| crystal | space group | theory | remark | result |
|---|---|---|---|---|
| CoNi₂Zn₂P₂S₂ | R3m | r²SCAN+rVV10 | the magnetic order is undecided | largest atomic moment 0.86 μB; magnetisation 0.08 T; size of the spin polarisation at Fermi level 23 %; lead of parallel spins over the best other order 0.0 meV per magnetic atom |
| CuZnO₂ | Pnnm | r²SCAN+U | - | largest atomic moment 0.65 μB; magnetisation 0.00 T; lead of parallel spins over the best other order -10.1 meV per magnetic atom |
| CaMgFe₂O₅ | Cmcm | r²SCAN+U | - | largest atomic moment 3.89 μB; magnetisation 0.00 T; lead of parallel spins over the best other order -59 meV per magnetic atom |
| Nb₁₆CrAl₇C₈ | P6̄m2 | DFT (PBEsol) | - | largest atomic moment 2.83 μB; magnetisation 0.07 T; size of the spin polarisation at Fermi level 5 %; lead of parallel spins over the best other order 9 meV per magnetic atom |
| Ni₇Fe₁₀O₂₄ | P3m1 | DFT (r2SCAN) | the magnetic order is undecided | largest atomic moment 3.84 μB; magnetisation 0.27 T; size of the spin polarisation at Fermi level 100 %; lead of parallel spins over the best other order -233 meV per magnetic atom |
| Ni₂Sc₂Te₅ | P1̄ | r²SCAN+rVV10 | the magnetic order is undecided | largest atomic moment 0.29 μB; magnetisation 0.00 T; size of the spin polarisation at Fermi level 0.00 %; lead of parallel spins over the best other order -3 meV per magnetic atom |
| Y₂Ti₃Ni | R3̄m | DFT (r2SCAN) | the magnetic order is undecided | largest atomic moment 0.36 μB; magnetisation 0.19 T; size of the spin polarisation at Fermi level 7 %; lead of parallel spins over the best other order -3 meV per magnetic atom |
| Zn₂MnSnO₆ | P1 | r²SCAN+U+rVV10 | - | largest atomic moment 2.64 μB; magnetisation 0.00 T; lead of parallel spins over the best other order -3 meV per magnetic atom |
| Gd₃Ni₂Pb | Cmcm | DFT (r2SCAN) | - | largest atomic moment 7.32 μB; magnetisation 1.85 T; size of the spin polarisation at Fermi level 56 %; lead of parallel spins over the best other order 13 meV per magnetic atom |
| PrEuTiO₄ | Pc | r²SCAN+U | 4f moments left out; the magnetic order is undecided | largest atomic moment 6.63 μB; magnetisation 0.83 T; size of the spin polarisation at Fermi level 77 %; lead of parallel spins over the best other order -5 meV per magnetic atom |
| CoMnF₆ | P2/c | r²SCAN+U | - | largest atomic moment 3.26 μB; magnetisation 0.00 T; lead of parallel spins over the best other order -93 meV per magnetic atom |
| NbVSe₄ | P6₃/mmc | r²SCAN+rVV10 | - | largest atomic moment 1.23 μB; magnetisation 0.00 T; size of the spin polarisation at Fermi level 0.00 %; lead of parallel spins over the best other order -11 meV per magnetic atom |
| CuCd₂O₃ | C2/c | r²SCAN+U | - | largest atomic moment 0.63 μB; magnetisation 0.00 T; lead of parallel spins over the best other order -7 meV per magnetic atom |
| LiCuO₂ | R3̄m | r²SCAN+U | - | largest atomic moment 0.98 μB; magnetisation 0.00 T; lead of parallel spins over the best other order -11 meV per magnetic atom |
| Sc₄NbS₈ | R3̄m | DFT (r2SCAN) | - | largest atomic moment 0.30 μB; magnetisation 0.00 T; size of the spin polarisation at Fermi level 0.00 %; lead of parallel spins over the best other order -5 meV per magnetic atom |
| YNiCoO₄ | P2₁/m | r²SCAN+U | - | largest atomic moment 1.65 μB; magnetisation 0.00 T; lead of parallel spins over the best other order -54 meV per magnetic atom |
| Mn₃FeIr₂ | Amm2 | DFT (r2SCAN) | the magnetic order is undecided | largest atomic moment 3.64 μB; magnetisation 0.10 T; size of the spin polarisation at Fermi level 37 %; lead of parallel spins over the best other order -300.1 meV per magnetic atom |
| CoFe₂In₃AlO₁₀ | R3m | r²SCAN+U | the magnetic order is undecided | largest atomic moment 3.82 μB; magnetisation 0.00 T |
| Ru₃O₈ | P2₁/c | DFT (r2SCAN) | - | largest atomic moment 0.74 μB; magnetisation 0.00 T |
| TiRu₂O₆ | P2₁/c | DFT (r2SCAN) | - | largest atomic moment 0.92 μB; magnetisation 0.00 T; size of the spin polarisation at Fermi level 0.00 % |
| Fe2RuPd | Fm-3m | DFT (r2SCAN) | - | largest atomic moment 3.36 μB; magnetisation 0.00 T; size of the spin polarisation at Fermi level 0.00 %; lead of parallel spins over the best other order -110 meV per magnetic atom |
| V4O9(OH) | Aem2 | r²SCAN+U | - | largest atomic moment 0.65 μB; magnetisation 0.00 T; lead of parallel spins over the best other order -16 meV per magnetic atom |
| Fe2In3VO9 | P63mc | r²SCAN+U | - | largest atomic moment 3.84 μB; magnetisation 0.00 T; lead of parallel spins over the best other order -116 meV per magnetic atom |
| Mn₂PtAl | Pnma | DFT (r2SCAN) | - | largest atomic moment 3.77 μB; magnetisation 0.03 T; size of the spin polarisation at Fermi level 2 %; lead of parallel spins over the best other order -66 meV per magnetic atom |
| Y₂Cr₂S₅ | P2₁/c | r²SCAN+rVV10 | - | largest atomic moment 3.41 μB; magnetisation 0.00 T; lead of parallel spins over the best other order -21 meV per magnetic atom |
| MnAl₂VSe₅ | Pm | DFT (r2SCAN) | - | largest atomic moment 4.33 μB; magnetisation 0.00 T; lead of parallel spins over the best other order -98 meV per magnetic atom |
| YBiCoS₅ | Cmme | r²SCAN+rVV10 | the magnetic order is undecided | largest atomic moment 2.23 μB; magnetisation 0.00 T; size of the spin polarisation at Fermi level 0.00 % |
| InRhTiO₅ | R3m | DFT (r2SCAN) | the magnetic order is undecided | largest atomic moment 0.12 μB; magnetisation 0.03 T; size of the spin polarisation at Fermi level 62 % |
| ScAgGa | P6₃/mmc | r²SCAN+rVV10 | the magnetic order is undecided | largest atomic moment 0.11 μB; magnetisation 0.03 T; size of the spin polarisation at Fermi level 30 %; lead of parallel spins over the best other order 0.9 meV per magnetic atom |
| HfTaMoSe6 | P3 | r²SCAN+rVV10 | the magnetic order is undecided | largest atomic moment 0.13 μB; magnetisation 0.01 T; size of the spin polarisation at Fermi level 25 %; lead of parallel spins over the best other order 0.0 meV per magnetic atom |
| Ag₃RhHfO₅ | P1̄ | r²SCAN+rVV10 | the magnetic order is undecided | largest atomic moment 0.21 μB; magnetisation 0.03 T; size of the spin polarisation at Fermi level 70 %; lead of parallel spins over the best other order 2 meV per magnetic atom |
| Sc₄MnCo₆Si | P3̄m1 | r²SCAN+rVV10 | the magnetic order is undecided | largest atomic moment 3.19 μB; magnetisation 0.00 T; size of the spin polarisation at Fermi level 0.00 %; lead of parallel spins over the best other order -2 meV per magnetic atom |